Simulation summary

monoclinic zirconium(IV) oxide, C–Y defect pair (C_O–Y_Zr), energetically preferred configuration in each charge state by DFT-HSE06 (remark: the supercell may bias an open shell's anisotropy; a charge isn't stable at this strain; not checked against measurements) → E_f(strained) − E_f(unstrained) for q = +2 at EF = E_VBM, hydrostatic ΔV/V0 = +1.5% -106 meV
anatase titanium(IV) oxide, Mg–Y defect pair (Mg_Ti–Y_Ti), energetically preferred configuration in each charge state by DFT-HSE06 (remark: an unsure charge correction; not checked against measurements) → E_f(strained) − E_f(unstrained) for q = -1 at EF = E_VBM, hydrostatic ΔV/V0 = +1.5% -407 meV, change in defect formation energy at +2% biaxial strain in the (001) plane for charge state -1, with the Fermi level at the VBM -420 meV, ΔE_form (+1% strain, uniaxial stress ∥ [100], q = -1, EF at VBM, most stable orientation) -77 meV